Calculated properties

| Formula | Space group | Theory | Result |
|---|---|---|---|
| CuYSe2 | Pnma | r²SCAN | volume 23.5 Å³/atom |
| Pd6ScSb2 | C2/m | r²SCAN | colour CIELAB (L*) 75; colour CIELAB (a*) 3; colour CIELAB (b*) 1; colour CIELAB (C*) 3 |